Calculated properties

vdW-DF-cx gives Ag3Ir2Co5 (P3m1) a N(E) within ~0.2 eV of E_F of 0.999 states/eV per atom, a spin polarization near the Fermi level of -19.10 % and a highest spin moment of any atom of 1.661 Bohr magnetons.